Simulation summary

formula  symmetry  case  theory  result
GaP  F-43m  recoiling P atom, bonded to 4 Ga, 144-atom cell at 0 K, kicked along [0.75 0.4 1], 54° from pointing at a bonded neighbour, on a line that passes 1.3 Å from the P atom 3.6 Å ahead  r2SCAN molecular dynamics  greatest kinetic energy of any other atom (after a recoil of 17.2 eV) 1.8 eV; greatest kinetic energy of any other atom (after a recoil of 18.8 eV) 1.4 eV; greatest kinetic energy of any other atom (after a recoil of 20.6 eV) 1.9 eV
tungsten disulphide  -  recoiling W atom, 2H, bonded to 6 S, 150-atom periodic cell, 0 K, lattice optimised with r2SCAN+rVV10, four-index PKA direction [-0.32 1 -0.68 -0.47], 16° from the closest bond, path 0.7 Å from the S atom lying 2.3 Å ahead  r2SCAN molecular dynamics  greatest kinetic energy of any other atom (after a recoil of 6.91 eV) 1.6 eV; greatest kinetic energy of any other atom (after a recoil of 11.9 eV) 3.0 eV; greatest kinetic energy of any other atom (after a recoil of 17.2 eV) 4.6 eV; greatest kinetic energy of any other atom (after a recoil of 18.8 eV) 5.1 eV; greatest kinetic energy of any other atom (after a recoil of 20.6 eV) 5.7 eV
BN  -  recoiling B atom, hexagonal BN structure, bonded to 3 N, 192-atom cell at 0 K, at r2SCAN+rVV10's lattice, kicked about 3° off [10-10], 59° from pointing at a bonded neighbour, on a line that passes 0.1 Å from the N atom 2.9 Å ahead  r2SCAN molecular dynamics  greatest kinetic energy of any other atom (after a recoil of 11.9 eV) 2.2 eV; greatest kinetic energy of any other atom (after a recoil of 14.3 eV) 1.9 eV; greatest kinetic energy of any other atom (after a recoil of 17.2 eV) 1.7 eV; greatest kinetic energy of any other atom (after a recoil of 20.6 eV) 2.1 eV; greatest kinetic energy of any other atom (after a recoil of 24.8 eV) 3.9 eV; greatest kinetic energy of any other atom (after a recoil of 29.7 eV) 6.4 eV
aluminium fluoride  -  recoiling Al atom, 176-atom α-AlF₃ supercell at 0 K, 6-fold F-coordinated recoil atom, v ∥ [1 -0.81 -0.19 0.09], 38° to the nearest bond, b = 1.0 Å for the F atom 3.4 Å ahead  r2SCAN molecular dynamics  greatest kinetic energy of any other atom (after a recoil of 35.7 eV) 6.3 eV; greatest kinetic energy of any other atom (after a recoil of 39.1 eV) 6.5 eV; greatest kinetic energy of any other atom (after a recoil of 42.8 eV) 6.8 eV